Simulation summary

| crystal | system | functional | remark | result |
|---|---|---|---|---|
| silanol-terminated SiO2 (α-cristobalite, (101) face) with 4.9 single ≡Si–OH sites per nm² | surface O atom (bonded to Si, and to Zr of the adsorbate; 0.2 Å below the adsorbate-free surface's top heavy atom) beside the adsorbed product of the step O-Zr(C5H5)(NMe2)2* + O3 → O-Zr(C5H5)(NMe2)(NMeCH2-OOOH)* (earlier: ZrCp(NMe2)3 binds at O-H and loses NMe2 as HNMe2), 0.61 nm⁻² coverage | r2SCAN ΔSCF on r2SCAN+rVV10 geometries | its lab check passed, but had no case like this; the product may have lower forms | O 1s BE (vs. E_vac of the adsorbate-free surface, one-point calibration to experiment) 536.66 eV; O 1s binding energy shift relative to the substrate peak -1.31 eV; initial-state component of the O 1s binding energy shift with respect to the substrate line -0.45 eV; core-hole screening contribution to the O 1s BE shift relative to the substrate signal -0.86 eV |
| (0001)-oriented α-Al2O3 with its surface hydroxylated to 15.3 bridging OH per nm² | surface O atom (bonded to H and 2 Al, and to Al of the adsorbate; donating 2 H bonds to O; 0.2 Å above the adsorbate-free surface's top heavy atom) beside the adsorbed product of the step O-H* + AlMe3 → O-AlMe2* + CH4, 0.73 nm⁻² coverage | r2SCAN ΔSCF on r2SCAN+rVV10 geometries | its lab check passed, but had no case like this; the product may have lower forms | O 1s BE (vs. E_vac of the adsorbate-free surface, one-point calibration to experiment) 536.11 eV; O 1s binding energy shift relative to the substrate peak 1.87 eV; initial-state component of the O 1s binding energy shift with respect to the substrate line 1.33 eV; core-hole screening contribution to the O 1s BE shift relative to the substrate signal 0.54 eV |
| amorphous HfO2 surface at a coverage of 6.7 OH per nm² | O atom (in ClOS; bonded to S, and to Hf of the surface) of reacted SOCl2 (split into ClO2S (with O from the slab, on Hf) and Cl (on Hf)), 0.84 nm⁻² coverage | HSE06 ΔSCF on r2SCAN+rVV10 geometries | its lab check passed, but had no case like this; one small patch, and a learned potential made the glass; other products may be lower | O 1s BE (vs. E_vac of the adsorbate-free surface, one-point calibration to experiment) 536.41 eV; O 1s binding energy shift relative to the substrate peak 2.06 eV |
| amorphous InGaZnO4 surface at a coverage of 6.9 OH per nm² | surface O atom (bonded to H and Ga, and to In of the adsorbate; 0.4 Å below the adsorbate-free surface's top heavy atom) beside intact adsorbed InCp, 0.86 nm⁻² coverage | PBEsol ΔSCF on r2SCAN+rVV10 geometries | its lab check passed, but had no case like this; one small patch, and a learned potential made the glass; the surface is metastable, as it has a lower form; partly dissociated, with a bond stretched by over 18% | O 1s BE (vs. E_vac of the adsorbate-free surface, one-point calibration to experiment) 536.81 eV; O 1s binding energy shift relative to the substrate peak 2.17 eV |